Simulation summary

Crystal, Space group, Method, States at the Fermi level per eV per atom of its element (Ta 5d), States at the Fermi level per eV per atom of its element (W 5d), States at the Fermi level per eV per atom of its element (Mo 4d)
TaW4Mo3, Pmmm, r²SCAN, 0.29, 0.31, 0.34